CaF2 (Fm-3m), interstitial H, in its lowest form at each charge
functional: DFT-HSE06
remark: not checked against measurements
relaxation volume of the defect with charge +1, electron chemical potential at the VBM: 6.9 Å^3
relaxation volume in charge state +1 with the Fermi level at the conduction band minimum: 19.1 Å^3
(dE_f/dε_∥)_min over orientations, (001) biaxial strain, tension positive, q = +1, EF = E_VBM: -91 meV/%
largest (most positive) strain derivative of the formation energy among defect orientations, (001) biaxial tension, charge state +1, Fermi level at the valence band maximum: -34 meV/%
dE_f/dε for uniaxial stress ∥ [110] (ε > 0 in tension, q = +1, EF = E_VBM, min. over orientations): -64 meV/%
max ∂E_form/∂ε for [110] uniaxial stress, tension positive, maximum taken over orientations, charge state q = +1, εF = VBM: 17 meV/%

amorphous Al₂O₃ with 7.2 F/nm², reaction Al(C2H5)* + 2 F* → Al vacancy + AlF2(C2H5)(g) at a top Al atom (originally bonded to 2 O and 2 F), lateral cell area of 1.11 nm²
functional: ωB97M-V//r²SCAN+rVV10
remark: not checked against measurements; one patch of a glass that a learned potential made; the surface is metastable, as it has a lower form
energy required for desorption of the etch product: 3.09 eV

Al1 Mo3 (Pm3̄n), O interstitial defect, energetically preferred site, O with 1 Al and 3 Mo neighbors
functional: DFT-r2SCAN
partial charge on oxygen from Bader analysis: -1.38 e
O Bader volume: 8.6 Å^3

calcium–indium neutral-atom pair in isolation, energies in the center-of-mass system, classical scattering by the repulsive branch of the lowest state identified
functional: scalar-relativistic MP2
remark: not checked against measurements
transport cross-section σtr at E = 100 eV: 4.57 Å²
transport cross-section σtr at E = 300 eV: 2.67 Å²
transport cross-section σtr at E = 1000 eV: 1.40 Å²
transport cross-section σtr at E = 3000 eV: 0.701 Å²

SiHI₂ adsorbed on C54-TiSi₂(111) with Si termination
functional: RPBE//rev-vdW-DF2
remark: the same calculation in rev-vdW-DF2 missed its lab check
formation energy w.r.t. HI(g) + SiH₄(g) + H₂(g): -1.47 eV

a shorted capacitor of wurtzite GaN (0001) between MoSi2(110) electrodes, 8 cation planes thick, tetragonal MoSi2 strained to fit the film, single domain, planes counted from the interface that the polarization points away from
functional: r²SCAN+rVV10
remark: not checked against measurements; the electrode is strained by up to 5.8%; an electrode reconstructed; an interface reacted
average atoms-in-molecules (AIM) charge per cation in cation layer 1: 1.60 e
average atoms-in-molecules (AIM) charge per cation in cation layer 2: 1.62 e
average atoms-in-molecules (AIM) charge per cation in cation layer 3: 1.62 e
average atoms-in-molecules (AIM) charge per cation in cation layer 4: 1.62 e
average atoms-in-molecules (AIM) charge per cation in cation layer 5: 1.62 e
average atoms-in-molecules (AIM) charge per cation in cation layer 6: 1.62 e

amorphous InGaZnO₄ generated with a cooling rate of 3 K/ps, O atom (bonded to 2 In and 2 Ga; 2.69 Å from the defect) at an O vacancy holding one H (charge -1; as H on metal; the missing O was bonded to 1 In, 1 Ga and 2 Zn; nearest metals Zn at 1.6 Å, Zn at 1.9 Å, Ga at 2.2 Å, In at 2.6 Å and Ga at 3.0 Å)
functional: DFT-r2SCAN
remark: not checked against measurements; a learned potential made the glass; metals trap two of the electrons, and in HSE06 such forms are almost never as stable as charge +1; without the cell's charged background, about 0.2 eV higher per unit of positive charge; with the core hole its sign may differ
initial-state oxygen 1s core-electron binding energy minus its mean value in the film without defects: 0.07 eV
initial-state chemical shift of the O 1s XPS binding energy from the same atom's defect-free value: -0.24 eV

titanium–gold neutral-atom pair in isolation, in the lowest electronic state located
functional: scalar-relativistic r²SCAN
excitation energy from the lowest to the next electron configuration found at 2 Å: 0.01 eV
excitation energy from the lowest to the next electron configuration found at 2.2 Å: 0.01 eV

interstitial O atom near the interface of a SiO₂ layer on Si(110), 0.3 Å deep in the Si from interface 1, bonds to 3 Si at charge +2 vs. 2 Si at charge 0
functional: DFT-HSE06
remark: one site in one model; one charge is only metastable; its depth differs with its charge; this method missed its lab check
trap energy ET − EV for the +1/0 transition, with respect to the a-SiO₂ valence band: 2.07 eV
(+1/0) charge transition level below the CBM of amorphous SiO₂: 5.41 eV

five-coordinate site of GaF₃(011̄2), reaction Ga* + 3 F* + NH3(g) → Ga vacancy + GaF3(NH3)(g) at a top Ga atom (originally bonded to 5 F), lateral cell area of 2.01 nm²
functional: RPBE//r²SCAN+rVV10
remark: not checked against measurements
net reaction energy per atom removed: 0.98 eV

the aqueous conversion of [Sb(H3SiO4)(OH)2(H2O)] (seesaw, singlet, ligand bound by 1 O, protonated at O ×3) to [Sb(H3SiO4)(OH)2] (trigonal pyramidal, singlet, ligand bound by 1 O, protonated at O ×3), balanced by liquid water; ligand, in any protonation state: silicate
functional: PBE0-D3(BJ)/SMD//B3LYP-D4 with no outer waters
remark: not checked against measurements
standard Gibbs energy change at 25 °C: -10.8 kJ mol⁻¹

monoclinic ZrO₂ (P2₁/c), H-vacancy pair (Hᵢ–V_O), charge 0, at a 3-fold site of O, C1 symmetry, local vibrational mode: the 2nd highest of 2
functional: DFT-r2SCAN
remark: the H fills the vacancy
proportion of the vibrational mode's kinetic energy localised on the hydrogen of the defect: 0.96

interstitial H in amorphous In-Ga-Zn oxide (In:Ga:Zn = 1:4:1), 174-atom sample no. 3
functional: HISS + transition-state theory with r²SCAN prefactors
remark: a learned potential made the glass; the activation energy is too high, to judge by measurements
log10 diffusion coefficient (cm²/s) of the defect with charge +1 at T = 100 °C: -20.0
log10 diffusion coefficient (cm²/s) of the defect with charge +1 at T = 200 °C: -16.1
log10 diffusion coefficient (cm²/s) of the defect with charge +1 at T = 300 °C: -13.6
log10 diffusion coefficient (cm²/s) of the defect with charge +1 at T = 400 °C: -11.8

amorphous Ga-Zn oxide (Ga:Zn = 1:2), Zn atom (bonded to 4 O; 2.78 Å from the defect) at an O vacancy (charge +2; the missing O was bonded to 2 Ga and 2 Zn; nearest metals Ga at 2.1 Å, Zn at 2.4 Å, Zn at 2.8 Å, Ga at 3.0 Å and Zn at 3.4 Å)
functional: LAK on r²SCAN geometries
remark: such values missed their lab check; a learned potential made the glass; includes a lasting rearrangement of the glass
⁶⁷Zn quadrupolar coupling constant C_Q: 30.6 MHz

elementary step NBN* + * → BN* + N* on Ir(111)
functional: optB88-vdW//rev-vdW-DF2
remark: not checked against measurements
ΔE_rxn (species adsorbed separately): -0.38 eV

clean Cu(111), reaction Hf(NEtMe)4 → C12H31HfN4* + H* (by C-H scission; Hf(NEtMe)4 = tetrakis(ethylmethylamido)hafnium) at a full inhibitor layer of pyridine (bound by pyridine → C5H4N* + ½ H2; 4.7 per nm²), less one molecule per cell,, lateral cell area 1.48 nm², under 10 Pa of gas
functional: transition-state theory on optB88-vdW//r²SCAN+rVV10
remark: not checked against measurements; with estimated vibrations
Arrhenius activation energy at 250 °C, relative to the adsorbed state: 1.84 eV
log10 of the surface reaction rate constant relative to the adsorbed state, k in s⁻¹, T = 250 °C: -5.3
log10 of the reverse rate constant in s⁻¹ at 250 °C: 8.2
log10 of the fraction of impinging molecules that react at 250 °C: -14.2

V_O defect in amorphous In-Ga oxide, In/Ga = 1/5, sample #2, 180 atoms
functional: DFT-r2SCAN
remark: a learned potential made the glass; not checked against measurements
arithmetic mean of the locally relaxed energies at all O sites, relative to the lowest-energy form found, at charge +2: 1.96 eV
energy standard deviation over every O site, q = +2, local relaxation only: 0.77 eV

hydrogenated amorphous Si network (H₁₂Si₁₀₈) in which 10% of the atoms are H, one HF molecule, limiting constriction of one cell, ring size 10 (all Si), centered 2.08 Å from the closest atom of the pristine network, d_min(H–Si) = 2.29 Å
functional: PBE0-D3(BJ) on r²SCAN+rVV10 geometries
remark: not checked against measurements; a learned potential made the glass; for the intact gas, which may also react with the glass
energy barrier for permeation from the gas phase to the highest saddle point on the most favourable path through the glass: 3.29 eV
bottleneck energy of the easiest diffusion path through the glass, relative to the most stable site: 3.58 eV

dissociation of MoO₂(HCl)NCl* into MoO₂NCl* and HCl* on Mo/N-terminated β-Mo₂N(001)
functional: rev-vdW-DF2
remark: this method puts whole depositions too far uphill
ΔE_rxn (species adsorbed separately): -0.14 eV

one zinc atom replacing a host atom 2.0 Å beneath the (111) face of ferromagnetic nickel
functional: rev-vdW-DF2
Zn height above the topmost atoms of the clean surface: -1.98 Å
Zn offset from the lattice site: 0.02 Å
minimum Zn–Ni interatomic distance: 2.48 Å
net charge on zinc (Bader partitioning): 0.31 e
change in the slab's magnetic moment: -1.8 μB
maximum host-atom displacement Δr_max: 0.05 Å

CFBr + F channel of gas-phase CF₂Br dissociation
functional: r²SCAN-D4//ωB97X-D3(BJ)
remark: not checked against measurements
0 K bond dissociation energy: 4.27 eV

a Si dangling bond (backed by two Si and one O) near the interface of HfO2/SiO2 on Si(001), 0.5 Å into the Si from interface 4, the lower (001) face of Si against SiO2, total charge +1, reaction: Si-H + H in a bond of the channel → bare Si + H2
functional: DFT-r2SCAN
remark: one path at one site in one model; only H's modes are counted; the same calculation in HSE06 missed its lab check
change in forward barrier height due to zero-point energy, for hydrogen: -0.080 eV
ZPE correction to Ea,fwd with D in place of H: -0.057 eV
zero-point energy correction to the reverse barrier for hydrogen: -0.038 eV
ΔE_ZPE,rev (D): -0.027 eV
ΔZPE of reaction for H: -0.042 eV
zero-point energy correction to the reaction energy, with deuterium: -0.030 eV

dissociative electron capture by gaseous GaH₂I to give GaHI⁻ and atomic hydrogen
functional: ωB97M-V//ωB97X-D3(BJ)
remark: not checked against measurements
thermodynamic threshold (T = 0 K): 1.02 eV

gaseous Sb(SH)3, name: tris(sulfanyl)antimony
functional: binary-encounter-Bethe (BEB) theory on Hartree-Fock orbitals with an ωB97M-V threshold
remark: not checked against measurements
maximum total electron-impact ionization cross section: 16.2 Å²
peak position of the electron-impact ionization cross section: 60 eV

gas-phase insertion reaction of SiH₂ with Al(CH₃)₃ giving Al(SiH₂CH₃)(CH₃)₂
functional: ωB97X-D3(BJ)
length of the first reactant's aluminum–carbon bond undergoing reaction: 1.96 Å
Mayer bond order in reactant 1 of the Al–C bond involved in the reaction: 1.05
first reactant's Hirshfeld charge on aluminum: 0.59 e

gas-phase EI fragmentation RuFCl + e⁻ → [RuF]⁺ + Cl + 2e⁻
functional: r²SCAN-D4//ωB97X-D3(BJ)
remark: not checked against measurements
thermodynamic threshold (T = 0 K): 12.66 eV

dissociation of adsorbed CH₃CH(CH₃)NCCH₃ into adsorbed CH₃CH(CH₃)NCCH₂ and H on the Ni/Si-terminated NiSi(111) surface
functional: rev-vdW-DF2
remark: this method missed its lab check
barrier height from the adsorbed reactant to the transition state: 1.17 eV

yttrium-doped Hf₀.₅Zr₀.₅O₂ in the polar Pca2_1 phase, Y on 6.25% of cation sites with compensating V_O on 1.56% of O sites, (111) film, -2% biaxial strain, Hf₁₅Zr₁₅Y₂O₆₃ SQS cell, homogeneous polarization switching via Pbcm with O crossing the cation planes
functional: r²SCAN+rVV10
mean distance moved by the anions relative to the cations: 0.679 Å
effective anion charge averaged over the switching path: -2.02 e

gaseous SnMeBr3, name: tribromo(methyl)tin
functional: ωB97X-D3(BJ)
Hirshfeld charge on Sn: 0.47 e
Hirshfeld charge of the methyl ligand: -0.02 e
Hirshfeld charge on each Br atom: -0.15 e

wurtzite AlN with 33.3% La on the cation sublattice, (0001) film, εxx = εyy = -1%, single SQS cell (Al₃₂La₁₆N₄₈)
functional: r²SCAN+rVV10
remark: this method missed its lab check
kt2 (electromechanical coupling): 2.5 %

a-SiO₂ (4.1 OH/nm²), C atom (in C7H18NSi, which has no bond to the surface; bonded to 3 H and Si; one of 3 alike) of reacted trimethyl(pyrrolidino)silane (turned into C7H18NSi (with H from the slab, with no bond to the surface)), surface concentration Γ = 0.69 nm⁻²
functional: r²SCAN ΔSCF on r²SCAN+rVV10 geometries
remark: not checked against measurements; one small patch, and a learned potential made the glass; the surface is metastable, as it has a lower form; other products may be lower
core-level C 1s binding-energy shift (relative to C bonded to 3 H and Si in gaseous SiMe3(NC4H8)): 0.90 eV
initial-state part of the C 1s shift (relative to C bonded to 3 H and Si in gaseous SiMe3(NC4H8)): 1.37 eV
final-state (screening) part of the C 1s shift (relative to C bonded to 3 H and Si in gaseous SiMe3(NC4H8)): -0.47 eV

reaction of HF with SiH₃–GeH₃ (model compound for SiGe) that cleaves the Si–Ge linkage in aqueous solution, extra explicit waters: 3, etchant: 1 M, mechanism: associative, path: alternative to the lowest found
functional: DLPNO-CCSD(T)/CBS//B3LYP-D4 plus ωB97M-V/SMD solvation
remark: this method missed its lab check; rough, as a constrained structure stands in for a saddle; ωB97M-V's barriers for Ge and SiGe are far above those from measured etch rates
ΔG‡ at 25 °C (maximum rise in G from the reactants or any prior minimum): 98.4 kJ mol⁻¹